crystal & symmetry & system & method & result \\
\hline
Be16Ge15CAs32 & P-4 & - & r2SCANh & E$_{form}$ -0.2 eV atom⁻¹ \\
V3SiN & Cmcm & species: N2 & DFT-r2SCAN & N$_{2}$ removal energy averaged over the entire N$_{2}$ content 5.27 eV per molecule; maximum mass loss as N$_{2}$ 7.2 % \\
Pt2Si & I4/mmm & - & r2SCAN+rVV10 & bulk elastic modulus 236 GPa \\
TiRuO$_{4}$ (130) & Cmmm, orthorhombic & - & DFT-r2SCAN & γ$_{surf}$ 1.2 J/m² \\
Cu2CdGeTe2Se2 & Fmm2 & - & the study of doping limits (r2SCAN+rVV10, against HSE06's band edges) & depth of the n-type pinning level below the bottom of the conduction band 0.19 eV; p-type dopability limit above the valence band edge -0.14 eV; lower of the n-type and p-type doping limits -0.14 eV \\
CsCl-type YZn & - & - & DFT-r2SCAN & modulus of rigidity (G) 38 GPa; elastic modulus (E) 96 GPa \\
Y$_{4}$Zn$_{3}$In (11-20) & R-3m, rhombohedral & - & DFT-r2SCAN & γ$_{surf}$ 1.1 J/m² \\
Ge$_{15}$TcTe$_{8}$Se$_{8}$ & P1, triclinic & - & DFT-r2SCAN & bulk elastic modulus 31 GPa \\
ThHf2N4 & Cmcm & - & DFT-r2SCAN & magnetic moment 0.0 μ_B/atom \\
ordered Cd$_{0.5}$Zn$_{0.5}$GeP$_{2}$ & I-4, tetragonal & $\mathrm{Ga_{i}}$ & r2SCAN, against HSE06's band edges & donor ionisation energy (E$_{C}$ − E$_{D}$) 0.21 eV; acceptor level above the VBM 1.64 eV; deepest defect level measured from the nearest band edge 0.65 eV \\
orthorhombic Cr$_{7}$C$_{3}$ & - & - & DFT-PBEsol & bulk elastic modulus 335 GPa \\
SrPdAs & P6$_{3}$/mmc, hexagonal & - & DFT-r2SCAN & crystal density 6.28 g/cm³; ΔE vs. competing phases -47 meV/atom; energy of cohesion 4.00 eV atom⁻¹; DOS(E$_{F}$) 0.60 per eV per atom \\
ZnAlSbTe & R3m, rhombohedral & $\mathrm{Vac_{Al}}^{0}$, Al-rich & r2SCAN+rVV10 & defect formation enthalpy ΔH$_{f}$ 3.2 eV \\
Bi3O2S3 & I4/mmm & - & the study of doping limits (r2SCAN+rVV10, against HSE06's band edges) & depth of the n-type pinning level below the bottom of the conduction band 0.07 eV; p-type dopability limit above the valence band edge 0.28 eV \\
Ti2S3 & C2/m & - & DFT-r2SCAN & magnetic moment 0.0 μ_B/atom \\
MgBeSe$_{2}$ & I-42d, tetragonal & $\mathrm{As_{Se}}$ & the study of a defect (r2SCAN, against HSE06's band edges) & defect formation energy E$_{f}$ (E$_{F}$ at midgap, most favorable chemical potentials) 0.91 eV \\